Relaxed structures from a DFT study of N on C's site at the C core of the Frank partial of vacancy type in SiC (P63mc)

They can include metastable forms and reference structures, such as a clean host or a free molecule. Learned potentials proposed many of the starting structures, and made any amorphous part.

The defect in the dipole's cell (C359NSi360, charge -1), relaxed in r2SCAN:
720
Lattice="15.9459 -19.0004 0.0069 16.0182 19.0004 0.1043 0 0 12.3107" pbc="T T T"
C 21.254 -8.998 0.05
C 14.196 -6.484 0.044
Si 24.799 -8.035 0.066
C 19.482 -6.547 0.062
Si 15.985 -5.929 0.058
Si 21.238 -5.861 0.066
C 16.03 -4.059 0.086
C 21.252 -4.001 0.079
C 10.709 -3.702 0.06
Si 17.799 -3.435 0.087
Si 12.552 -3.34 0.092
Si 22.992 -3.306 0.07
C 17.867 -1.565 0.109
Si 16.134 -0.936 0.128
Si 21.352 -0.899 0.1
C 16.099 0.929 0.139
C 21.237 0.918 0.136
Si 19.525 1.543 0.128
C 8.983 2.86 0.118
C 14.282 3.407 0.137
C 19.486 3.419 0.113
Si 10.724 3.743 0.143
Si 21.257 3.967 0.103
Si 16.031 4.055 0.123
C 10.689 5.598 0.104
Si 7.115 5.746 0.064
C 21.277 5.841 0.091
C 16.006 5.928 0.105
Si 12.458 6.377 0.108
Si 17.774 6.566 0.096
C 7.129 7.651 0.062
C 12.468 8.252 0.091
C 17.767 8.461 0.083
Si 10.66 8.687 0.084
Si 15.993 9.077 0.085
C 10.663 10.564 0.069
C 12.69 -1.512 0.166
Si 10.984 -0.877 0.223
Si 14.374 1.549 0.175
C 11.031 0.914 0.258
Si 9.211 1.021 0.395
Si 6.345 0.237 1.228
C 7.999 -3.317 1.407
Si 4.455 -2.307 1.426
C 4.493 -0.356 1.355
Si 0.786 0.323 1.45
C 16.787 -16.752 1.487
C 18.62 -14.2 1.526
C 13.238 -14.033 1.518
Si 15.031 -13.487 1.524
Si 20.404 -13.517 1.55
C 15.045 -11.567 1.547
C 9.733 -11.097 1.527
Si 13.287 -10.821 1.542
C 7.946 -8.388 1.506
Si 11.514 -8.148 1.541
C 6.166 -5.676 1.48
Si 7.969 -5.229 1.466
C 2.63 -2.902 1.457
C 6.347 2.286 1.481
Si 2.661 2.879 1.479
C 20.403 -11.589 1.574
Si 18.608 -10.995 1.563
C 18.599 -9.096 1.578
C 13.267 -8.926 1.556
C 23.926 -8.749 1.603
Si 16.831 -8.456 1.574
Si 22.119 -8.303 1.594
C 16.845 -6.567 1.595
C 22.118 -6.439 1.604
C 11.52 -6.262 1.555
Si 18.613 -5.934 1.602
Si 13.341 -5.833 1.586
Si 23.866 -5.703 1.605
C 18.645 -4.065 1.622
C 13.398 -3.983 1.625
C 23.843 -3.889 1.608
Si 15.186 -3.419 1.631
Si 20.4 -3.399 1.621
Si 9.816 -3.016 1.604
Si 25.487 -2.953 1.606
C 29.113 -2.933 1.597
C 20.484 -1.545 1.637
Si 24.219 -1.068 1.602
Si 18.732 -0.933 1.649
C 30.903 -0.306 1.579
C 25.29 0.466 1.568
Si 27.187 0.528 1.586
C 27.376 2.524 1.604
Si 29.186 3.025 1.604
Si 8.03 3.31 1.631
C 22.096 3.35 1.642
Si 23.884 3.782 1.612
C 8.029 5.216 1.615
C 23.935 5.643 1.616
C 13.368 5.84 1.649
C 18.638 5.928 1.636
Si 25.755 5.997 1.622
Si 9.777 6.097 1.639
Si 15.127 6.536 1.642
Si 20.421 6.495 1.629
C 9.799 7.978 1.624
Si 7.983 8.376 1.604
C 15.122 8.422 1.627
C 20.417 8.385 1.618
Si 23.994 8.715 1.618
Si 13.33 8.945 1.627
Si 18.658 9.071 1.619
C 13.318 10.842 1.611
C 18.642 10.973 1.607
Si 11.509 11.307 1.607
Si 22.203 11.409 1.605
Si 16.859 11.632 1.607
C 11.495 13.219 1.6
C 16.843 13.554 1.594
Si 13.216 14.095 1.598
Si 18.638 14.172 1.585
Si 14.971 16.757 1.581
C 15.273 -1.554 1.667
Si 13.552 -0.918 1.703
C 13.553 0.924 1.725
C 18.665 0.927 1.665
Si 22.191 1.48 1.684
Si 16.944 1.56 1.677
C 11.672 3.318 1.688
C 16.885 3.438 1.662
Si 13.406 3.991 1.677
Si 18.643 4.048 1.651
C 9.949 -1.18 1.784
Si 11.822 1.507 1.783
C 8.763 -0.072 2.033
C 7.284 -0.561 2.603
Si 7.177 -2.513 2.901
Si 3.561 0.306 2.93
C 14.048 -16.69 3.034
Si 15.871 -16.099 3.033
Si 8.847 -7.854 3.045
C 8.833 -5.95 3.022
Si 5.312 -4.952 3.013
C 5.346 -3.003 2.974
C 1.722 -0.325 2.975
C 3.587 2.238 3.009
Si 5.398 2.91 3.03
C 15.917 -14.171 3.059
Si 17.712 -13.555 3.069
Si 12.383 -13.297 3.061
C 17.72 -11.636 3.095
C 12.388 -11.379 3.078
Si 15.943 -10.968 3.09
Si 21.265 -10.883 3.121
Si 10.637 -10.572 3.069
C 15.937 -9.072 3.107
C 21.253 -8.998 3.128
C 10.602 -8.675 3.075
Si 14.179 -8.366 3.101
Si 19.475 -8.433 3.123
Si 24.799 -8.035 3.144
C 14.197 -6.486 3.122
C 19.481 -6.547 3.139
C 24.801 -6.169 3.144
Si 15.984 -5.929 3.136
Si 21.238 -5.861 3.144
Si 10.661 -5.575 3.094
Si 26.519 -5.251 3.145
C 10.709 -3.707 3.138
Si 22.992 -3.305 3.148
C 26.491 -3.327 3.144
Si 28.159 -2.322 3.136
C 23.15 -1.42 3.147
C 28.081 -0.27 3.126
Si 29.96 0.354 3.123
Si 24.453 1.261 3.096
C 24.711 3.101 3.144
Si 26.542 3.319 3.147
C 5.384 4.871 3.081
Si 7.116 5.748 3.142
C 7.129 7.652 3.141
C 10.663 10.563 3.147
C 21.304 10.843 3.145
C 15.974 10.981 3.149
Si 14.174 11.556 3.148
Si 19.539 11.582 3.143
C 14.148 13.495 3.137
C 19.529 13.505 3.126
Si 15.928 14.189 3.132
C 15.907 16.116 3.118
Si 17.726 16.75 3.101
C 16.03 -4.059 3.164
C 21.252 -4.001 3.156
Si 17.798 -3.435 3.165
Si 12.55 -3.339 3.168
C 17.868 -1.565 3.187
C 12.688 -1.512 3.242
Si 16.134 -0.935 3.205
Si 21.351 -0.899 3.177
C 16.106 0.929 3.223
C 21.234 0.918 3.213
Si 19.522 1.543 3.205
C 8.984 2.861 3.192
C 14.284 3.409 3.218
C 19.484 3.419 3.19
Si 10.728 3.746 3.22
Si 21.256 3.966 3.18
Si 16.03 4.055 3.202
C 26.608 5.252 3.159
C 10.688 5.602 3.186
C 21.276 5.841 3.168
C 16.007 5.929 3.183
Si 23.078 6.316 3.157
Si 12.458 6.377 3.185
Si 17.774 6.566 3.174
C 23.077 8.2 3.156
C 12.468 8.253 3.169
C 17.767 8.461 3.161
Si 10.661 8.685 3.162
Si 21.323 8.947 3.155
Si 15.993 9.078 3.162
Si 10.98 -0.873 3.295
Si 14.381 1.55 3.253
C 11.034 0.916 3.351
Si 9.215 1.022 3.464
Si 6.347 0.233 4.304
C 4.493 -0.357 4.432
Si 7.969 -5.228 4.542
C 7.998 -3.317 4.484
C 2.63 -2.903 4.535
Si 4.455 -2.308 4.503
Si 0.787 0.323 4.528
C 16.787 -16.752 4.565
C 18.62 -14.2 4.604
C 13.238 -14.033 4.596
Si 15.031 -13.487 4.602
Si 20.404 -13.517 4.627
C 15.045 -11.567 4.625
C 9.733 -11.097 4.605
Si 18.608 -10.995 4.64
Si 13.287 -10.822 4.62
C 13.267 -8.926 4.634
C 7.946 -8.388 4.584
Si 11.514 -8.148 4.619
C 11.52 -6.262 4.633
C 6.165 -5.676 4.558
C 25.29 0.466 4.645
C 6.348 2.286 4.559
Si 2.661 2.878 4.557
C 20.403 -11.589 4.652
C 18.599 -9.096 4.656
C 23.926 -8.749 4.681
Si 16.831 -8.456 4.652
Si 22.119 -8.303 4.671
C 16.845 -6.567 4.673
C 22.118 -6.439 4.681
Si 18.613 -5.934 4.68
Si 13.341 -5.833 4.663
Si 23.866 -5.703 4.683
C 18.645 -4.065 4.7
C 13.398 -3.983 4.702
C 23.843 -3.889 4.686
Si 15.186 -3.419 4.707
Si 20.4 -3.399 4.699
Si 9.816 -3.015 4.678
Si 25.487 -2.953 4.684
C 29.113 -2.933 4.675
C 15.274 -1.554 4.745
C 20.484 -1.545 4.716
Si 24.219 -1.068 4.679
Si 18.732 -0.933 4.727
C 30.903 -0.305 4.657
Si 27.187 0.528 4.664
C 18.667 0.927 4.746
C 27.376 2.524 4.681
Si 29.186 3.025 4.682
Si 8.031 3.308 4.703
C 22.095 3.35 4.719
C 16.886 3.438 4.742
Si 23.884 3.782 4.689
Si 18.644 4.049 4.729
C 8.029 5.215 4.694
C 23.935 5.643 4.693
C 13.369 5.84 4.728
C 18.638 5.928 4.715
Si 25.755 5.997 4.699
Si 9.777 6.097 4.717
Si 15.127 6.537 4.72
Si 20.421 6.495 4.707
C 9.799 7.978 4.704
Si 7.983 8.376 4.683
C 15.122 8.422 4.704
C 20.417 8.385 4.696
Si 23.994 8.715 4.696
Si 13.33 8.945 4.704
Si 18.658 9.071 4.697
C 13.318 10.843 4.689
C 18.642 10.973 4.685
Si 11.509 11.307 4.684
Si 22.203 11.409 4.682
Si 16.859 11.632 4.685
C 11.495 13.219 4.678
C 16.843 13.554 4.672
Si 13.216 14.095 4.675
Si 18.638 14.171 4.662
Si 14.971 16.757 4.658
Si 13.553 -0.918 4.775
C 13.555 0.924 4.806
Si 22.191 1.48 4.76
Si 16.945 1.56 4.757
C 11.672 3.318 4.772
Si 13.407 3.991 4.754
C 9.949 -1.18 4.866
Si 11.824 1.507 4.863
C 8.764 -0.072 5.112
C 7.283 -0.558 5.686
Si 7.178 -2.511 5.977
Si 3.563 0.306 6.007
C 14.047 -16.69 6.112
Si 15.871 -16.098 6.11
C 15.917 -14.171 6.136
Si 17.711 -13.555 6.146
Si 12.383 -13.297 6.138
Si 10.637 -10.572 6.146
Si 8.847 -7.853 6.123
C 8.834 -5.948 6.099
Si 5.313 -4.951 6.09
C 5.348 -3.003 6.052
C 1.724 -0.325 6.053
C 3.589 2.237 6.087
Si 5.4 2.91 6.107
C 17.719 -11.636 6.173
C 12.388 -11.379 6.155
Si 15.943 -10.968 6.168
Si 21.265 -10.884 6.199
C 15.937 -9.072 6.185
C 21.254 -8.999 6.205
C 10.602 -8.674 6.153
Si 14.179 -8.365 6.179
Si 19.475 -8.433 6.2
Si 24.799 -8.035 6.222
C 14.196 -6.485 6.2
C 19.482 -6.548 6.217
C 24.801 -6.168 6.222
Si 15.985 -5.929 6.214
Si 21.238 -5.861 6.221
Si 10.662 -5.574 6.171
Si 26.519 -5.251 6.223
C 16.03 -4.059 6.242
C 21.252 -4.001 6.234
C 10.71 -3.704 6.215
Si 17.799 -3.435 6.242
Si 12.552 -3.34 6.243
Si 22.992 -3.306 6.225
C 26.491 -3.327 6.222
Si 28.159 -2.322 6.213
C 23.15 -1.42 6.225
C 28.081 -0.27 6.204
Si 29.96 0.354 6.2
Si 24.454 1.261 6.174
C 24.711 3.101 6.222
Si 26.542 3.319 6.224
C 5.384 4.87 6.159
C 26.608 5.253 6.237
Si 7.116 5.745 6.221
C 21.277 5.841 6.246
Si 23.078 6.317 6.234
C 7.129 7.65 6.221
C 23.077 8.2 6.234
C 12.468 8.253 6.247
C 17.767 8.461 6.239
Si 10.66 8.687 6.239
Si 21.323 8.947 6.233
Si 15.993 9.077 6.24
C 10.663 10.564 6.224
C 21.305 10.844 6.223
C 15.974 10.98 6.227
Si 14.174 11.556 6.226
Si 19.539 11.582 6.221
C 14.148 13.495 6.215
C 19.53 13.505 6.204
Si 15.928 14.189 6.209
C 15.907 16.117 6.196
Si 17.727 16.75 6.178
C 17.867 -1.565 6.266
C 12.691 -1.512 6.319
Si 16.134 -0.935 6.282
Si 21.352 -0.899 6.255
C 16.103 0.929 6.305
C 21.237 0.918 6.291
Si 19.525 1.543 6.283
Si 14.379 1.551 6.33
C 8.985 2.861 6.268
C 14.283 3.408 6.299
C 19.486 3.419 6.267
Si 10.725 3.744 6.297
Si 21.257 3.967 6.258
Si 16.032 4.055 6.28
C 10.688 5.599 6.267
C 16.006 5.929 6.261
Si 12.458 6.377 6.262
Si 17.774 6.566 6.252
Si 10.985 -0.879 6.366
C 11.034 0.911 6.443
Si 9.216 1.024 6.534
Si 6.348 0.236 7.382
C 4.497 -0.357 7.511
C 16.787 -16.752 7.642
C 6.168 -5.673 7.636
Si 7.972 -5.226 7.62
C 8.003 -3.309 7.563
C 2.631 -2.902 7.613
Si 4.456 -2.307 7.581
Si 0.787 0.324 7.605
C 6.351 2.286 7.638
Si 2.661 2.879 7.634
C 18.619 -14.2 7.681
C 13.238 -14.033 7.673
Si 15.031 -13.487 7.68
Si 20.403 -13.517 7.705
C 15.045 -11.567 7.702
C 20.403 -11.589 7.729
C 9.733 -11.097 7.683
Si 18.607 -10.995 7.718
Si 13.287 -10.821 7.697
C 18.599 -9.096 7.734
C 13.267 -8.926 7.711
Si 16.831 -8.456 7.73
C 7.946 -8.387 7.662
Si 22.119 -8.303 7.749
Si 11.515 -8.148 7.697
C 11.521 -6.261 7.711
Si 13.341 -5.832 7.741
C 30.903 -0.305 7.734
C 25.291 0.466 7.723
Si 27.188 0.528 7.742
C 16.843 13.555 7.75
Si 18.639 14.172 7.74
Si 14.971 16.757 7.736
C 23.925 -8.748 7.758
C 16.845 -6.567 7.75
C 22.118 -6.439 7.759
Si 18.613 -5.935 7.758
Si 23.866 -5.703 7.761
C 18.646 -4.065 7.777
C 13.398 -3.978 7.781
C 23.843 -3.889 7.764
Si 15.188 -3.419 7.785
Si 20.4 -3.399 7.776
Si 9.821 -3.015 7.755
Si 25.487 -2.953 7.762
C 29.113 -2.933 7.752
C 15.274 -1.554 7.824
C 20.485 -1.545 7.793
Si 24.219 -1.068 7.757
Si 18.733 -0.933 7.804
C 18.67 0.927 7.823
Si 22.192 1.48 7.838
Si 16.95 1.561 7.835
C 27.376 2.525 7.759
Si 29.186 3.025 7.76
Si 8.036 3.302 7.782
C 22.096 3.35 7.797
C 16.888 3.438 7.819
Si 23.884 3.782 7.767
Si 13.411 3.99 7.836
Si 18.646 4.049 7.806
C 8.03 5.208 7.775
C 23.936 5.643 7.771
C 13.365 5.837 7.806
C 18.639 5.929 7.792
Si 25.755 5.997 7.777
Si 9.774 6.101 7.794
Si 15.127 6.536 7.797
Si 20.421 6.495 7.784
C 9.797 7.98 7.78
Si 7.982 8.378 7.76
C 15.121 8.421 7.782
C 20.418 8.386 7.774
Si 23.994 8.716 7.773
Si 13.329 8.946 7.782
Si 18.658 9.072 7.775
C 13.318 10.843 7.767
C 18.642 10.974 7.763
Si 11.509 11.308 7.762
Si 22.204 11.41 7.76
Si 16.859 11.632 7.763
C 11.495 13.22 7.755
Si 13.216 14.095 7.753
C 9.966 -1.171 7.947
Si 13.554 -0.923 7.85
C 13.545 0.92 7.896
Si 11.831 1.506 7.928
C 11.667 3.303 7.863
C 8.789 -0.067 8.192
C 7.296 -0.547 8.766
C 5.351 -2.999 9.13
Si 7.183 -2.509 9.06
C 1.724 -0.324 9.13
Si 3.562 0.307 9.085
C 14.047 -16.69 9.19
Si 15.871 -16.098 9.188
C 15.917 -14.171 9.214
Si 17.711 -13.555 9.224
Si 12.383 -13.297 9.216
C 12.388 -11.379 9.233
Si 15.943 -10.968 9.246
Si 10.637 -10.572 9.224
C 10.602 -8.674 9.23
Si 8.848 -7.853 9.2
C 8.835 -5.946 9.177
Si 10.663 -5.574 9.249
Si 5.314 -4.95 9.168
C 3.588 2.238 9.164
Si 5.399 2.912 9.184
C 5.383 4.871 9.236
C 17.719 -11.636 9.25
Si 21.264 -10.883 9.276
C 15.937 -9.072 9.263
C 21.253 -8.998 9.283
Si 14.179 -8.365 9.256
Si 19.474 -8.433 9.278
Si 24.798 -8.034 9.299
C 14.197 -6.485 9.277
C 19.482 -6.547 9.295
C 24.801 -6.168 9.299
Si 15.985 -5.929 9.291
Si 21.238 -5.861 9.299
Si 26.519 -5.25 9.301
C 16.031 -4.059 9.32
C 21.252 -4.001 9.312
C 10.711 -3.701 9.293
Si 17.8 -3.436 9.32
Si 12.551 -3.336 9.322
Si 22.993 -3.305 9.303
C 26.491 -3.327 9.299
Si 28.159 -2.321 9.291
C 17.868 -1.565 9.343
C 23.151 -1.42 9.303
Si 21.352 -0.899 9.333
C 28.081 -0.27 9.281
Si 29.96 0.354 9.278
Si 24.455 1.261 9.251
C 24.711 3.101 9.3
Si 26.542 3.319 9.302
C 19.486 3.419 9.345
Si 21.258 3.967 9.336
C 26.608 5.253 9.314
C 10.685 5.607 9.341
Si 7.114 5.747 9.297
C 21.277 5.841 9.324
C 16.007 5.929 9.338
Si 23.078 6.317 9.312
Si 12.459 6.38 9.341
Si 17.774 6.567 9.33
C 7.128 7.651 9.296
C 23.077 8.201 9.312
C 12.467 8.253 9.324
C 17.767 8.461 9.316
Si 10.66 8.687 9.317
Si 21.323 8.947 9.311
Si 15.993 9.077 9.318
C 10.663 10.564 9.302
C 21.305 10.845 9.301
C 15.974 10.98 9.304
Si 14.174 11.556 9.303
Si 19.54 11.583 9.298
C 14.148 13.495 9.293
C 19.531 13.507 9.282
Si 15.928 14.189 9.287
C 15.907 16.117 9.274
Si 17.727 16.751 9.256
C 12.684 -1.496 9.399
Si 10.978 -0.899 9.45
Si 16.136 -0.935 9.36
C 16.108 0.929 9.379
C 21.238 0.918 9.369
Si 19.526 1.543 9.361
Si 14.389 1.552 9.409
C 9.01 2.841 9.354
C 14.289 3.407 9.374
Si 10.726 3.764 9.376
Si 16.036 4.057 9.357
N 11.033 0.888 9.51
Si 9.195 1.012 9.626
Si 6.343 0.238 10.461
C 8.004 -3.312 10.643
C 4.494 -0.355 10.588
C 16.786 -16.752 10.72
C 7.946 -8.387 10.739
C 6.168 -5.673 10.713
Si 7.972 -5.227 10.699
C 2.632 -2.901 10.69
Si 4.456 -2.306 10.659
Si 0.787 0.324 10.683
C 6.352 2.288 10.713
Si 2.66 2.879 10.712
C 18.619 -14.199 10.759
C 13.238 -14.033 10.751
Si 15.031 -13.487 10.757
Si 20.403 -13.516 10.783
C 15.045 -11.567 10.78
C 20.403 -11.589 10.807
C 9.733 -11.097 10.76
Si 18.607 -10.995 10.795
Si 13.287 -10.821 10.775
C 18.599 -9.096 10.811
C 13.267 -8.926 10.789
C 23.925 -8.748 10.836
Si 16.831 -8.456 10.807
Si 22.119 -8.302 10.827
Si 11.515 -8.148 10.774
C 16.845 -6.567 10.828
C 22.118 -6.438 10.837
C 11.521 -6.26 10.788
Si 18.613 -5.935 10.835
Si 13.341 -5.832 10.817
Si 23.866 -5.703 10.838
C 23.843 -3.889 10.841
Si 9.82 -3.016 10.835
Si 25.487 -2.953 10.839
C 29.113 -2.933 10.83
Si 24.219 -1.068 10.835
C 30.903 -0.305 10.812
C 25.291 0.466 10.8
Si 27.188 0.528 10.819
C 27.376 2.525 10.837
Si 29.186 3.025 10.837
Si 23.884 3.782 10.845
C 8.03 5.211 10.845
C 23.936 5.643 10.849
Si 7.982 8.378 10.838
C 13.318 10.843 10.844
C 18.642 10.974 10.84
Si 11.509 11.308 10.84
Si 22.204 11.41 10.838
Si 16.859 11.632 10.84
C 11.495 13.22 10.833
C 16.843 13.555 10.827
Si 13.216 14.095 10.831
Si 18.639 14.172 10.818
Si 14.971 16.757 10.814
C 18.646 -4.065 10.855
C 13.397 -3.977 10.856
Si 15.188 -3.42 10.863
Si 20.4 -3.399 10.854
C 15.273 -1.554 10.899
C 20.485 -1.545 10.871
Si 13.554 -0.925 10.939
Si 18.733 -0.933 10.882
C 13.536 0.919 10.944
C 18.669 0.927 10.9
Si 22.192 1.48 10.917
Si 16.95 1.561 10.912
Si 8.035 3.306 10.867
C 11.663 3.296 10.908
C 22.096 3.35 10.875
C 16.888 3.438 10.897
Si 13.409 3.987 10.906
Si 18.646 4.049 10.884
C 13.364 5.835 10.882
C 18.639 5.929 10.87
Si 25.755 5.997 10.855
Si 9.774 6.102 10.874
Si 15.126 6.535 10.875
Si 20.421 6.495 10.862
C 9.797 7.981 10.858
C 15.12 8.421 10.86
C 20.417 8.386 10.851
Si 23.994 8.716 10.851
Si 13.329 8.946 10.86
Si 18.658 9.072 10.852
C 9.964 -1.163 11.005
Si 11.822 1.501 11.025
C 8.774 -0.064 11.263
C 7.29 -0.555 11.831
Si 7.18 -2.512 12.136
Si 5.313 -4.951 12.246
C 5.349 -3 12.207
C 1.723 -0.324 12.208
Si 3.561 0.307 12.163
C 3.588 2.238 12.241
C 14.047 -16.69 12.267
Si 15.871 -16.098 12.266
C 15.917 -14.171 12.292
Si 17.711 -13.555 12.302
Si 12.383 -13.297 12.294
C 17.719 -11.636 12.328
C 12.388 -11.379 12.31
Si 15.943 -10.968 12.323
Si 10.637 -10.572 12.301
C 15.937 -9.072 12.34
C 10.602 -8.675 12.307
Si 14.179 -8.365 12.333
Si 8.848 -7.854 12.278
C 8.834 -5.949 12.255
Si 10.661 -5.574 12.327
Si 24.454 1.261 12.328
Si 5.399 2.911 12.264
C 5.384 4.871 12.313
Si 17.727 16.751 12.334
Si 21.265 -10.884 12.354
Si 19.475 -8.433 12.356
C 24.801 -6.168 12.377
Si 26.519 -5.251 12.379
C 26.491 -3.327 12.377
Si 28.159 -2.322 12.369
C 23.15 -1.42 12.381
C 28.081 -0.27 12.359
Si 29.96 0.354 12.356
C 24.711 3.101 12.377
Si 26.542 3.319 12.38
C 26.608 5.253 12.392
Si 23.078 6.317 12.39
C 23.077 8.2 12.389
Si 21.323 8.947 12.388
C 21.305 10.844 12.378
C 15.974 10.98 12.382
Si 14.174 11.556 12.381
Si 19.54 11.582 12.376
C 14.148 13.495 12.37
C 19.531 13.506 12.359
Si 15.928 14.189 12.365
C 15.907 16.117 12.351
